* anatase titanium(IV) oxide (I4$_{1}$/amd), $\mathrm{Cu_{Ti}}$, charge -1, spin 1, about D2d symmetry: DD-PBE0 on HSE06 geometries net spin on all the Cu atoms 1.04 electrons, net spin on all the O atoms 0.90 electrons, net spin on all the Ti atoms 0.05 electrons